First-principles data

Within rVV10, vulcanite CuTe in Pmmn (+4.5% biaxial strain in the (001) plane) (remark: doubtful) is found to have a total energy per atom referenced to zero strain of 16.61 meV per atom.

Within GGA-PBEsol, MgCd2S3 (magnesium cadmium sulfide) in P-3m1, trigonal (-0.5% (0001) biaxial strain) is found to have a total energy per atom referenced to zero strain of 0.535 meV per atom and a mean in-plane normal stress in the tension-positive convention of -0.727 GPa.

ilmenite MgTiO3 (+3% (11-20) biaxial strain) was studied in rigid-ion Morse (force field), where its total energy per atom referenced to zero strain equals 16.75 meV per atom and its mean in-plane normal stress in the tension-positive convention equals 7.988 GPa.

Within SevenNet-0 (machine-learned potential), PbGe2Te3 in Cm (-1% biaxial strain in the (001) plane) is found to have a total energy per atom referenced to zero strain of 0.891 meV per atom and a mean in-plane normal stress in the tension-positive convention of -0.494 GPa.

Within vdW-DF-C09, InGaZnO4 (indium gallium zinc oxide) in R3m, rhombohedral (+2% (0001) biaxial strain, out-of-plane dimension fixed) is found to have a total energy per atom referenced to zero strain of 10.52 meV per atom and a mean in-plane normal stress in the tension-positive convention of 6.644 GPa.

Within GGA-PBEsol, ordered LiNbSe1.5S0.5 in P3m1, trigonal (uniaxial strain ∥ [11-20]: -3%) is found to have a total energy per atom referenced to zero strain of 7.922 meV per atom and a uniaxial stress (tension positive) of -5.095 GPa.

Ga2AlNP2 in P3m1, trigonal (+1% (0001) biaxial strain) was studied in GGA-PBEsol, where its total energy per atom referenced to zero strain equals 2.080 meV per atom and its mean in-plane normal stress in the tension-positive convention equals 1.950 GPa.

Within r2SCAN meta-GGA, ordered Ge0.5Si0.5O2 in I41md, tetragonal (uniaxial strain ∥ [110]: -1%) is found to have a total energy per atom referenced to zero strain of 0.687 meV per atom and a uniaxial stress (tension positive) of -2.574 GPa.

Within DFT-LDA, ordered ZnS0.5Se0.25Te0.25 in Pm, monoclinic (uniaxial strain ∥ [100]: +0.8%) is found to have a total energy per atom referenced to zero strain of 0.509 meV per atom and a uniaxial stress (tension positive) of 0.950 GPa.

Within PET-OMat-S+D3(BJ) (machine-learned potential), Al3As2Sb in I-4m2, tetragonal (+2.25% (110) biaxial strain) is found to have a total energy per atom referenced to zero strain of 7.013 meV per atom and a mean in-plane normal stress in the tension-positive convention of 2.015 GPa.

Within GGA-PBEsol, BeCd3S2Se2 in R3m (+0.5% biaxial strain in the (10-10) plane) is found to have a total energy per atom referenced to zero strain of 0.339 meV per atom and a mean in-plane normal stress in the tension-positive convention of 0.463 GPa.

ordered CdSiP0.5Sb0.5As in C2, monoclinic (uniaxial strain ∥ [010]: +1%) was studied in mBEEF, where its total energy per atom referenced to zero strain equals 0.474 meV per atom and its uniaxial stress (tension positive) equals 0.688 GPa.